First-principles data

1. Mn4Co4CN (P4/mmm): GGA-PBE DOS at the Fermi level 0.978 states/eV per atom, spin polarization P close to the Fermi level -42.36 %, maximum site-projected spin moment 2.118 μ_B
2. rock-salt cesium bromide: DFT-LDA electron effective mass 0.34 m_0
3. B₂P₃SbSc₂ (Fmm2, #42), constrained to the Al₂B₂SbP₃ lattice: r²SCAN average DOS within approximately ±0.2 eV of the Fermi level 0.246 states/eV per atom
4. IrCoSi2 (P21), -1.2% uniaxial strain along [001]: GGA-PBEsol cell volume per atom 12.0 Å^3/atom
5. SnTiSe4, sheet: AM05 (remark: doubtful) average DOS within approximately ±0.2 eV of the Fermi level 0.205 states/eV per atom
6. CrN₃NbV (P6̄2c, #190): GGA-PBEsol (remark: doubtful: it includes the strain energy of another functional's geometry) formation enthalpy -1.04 eV atom⁻¹
7. Hg2P3Cl (C2/c), +1.6% uniaxial strain along [100]: HSE06@PBE calculated E_gap 1.62 eV
8. Ta2N2PCl (Pc): PET-MAD-S 1.6 (machine-learned potential) cell volume per atom 14.3 Å^3/atom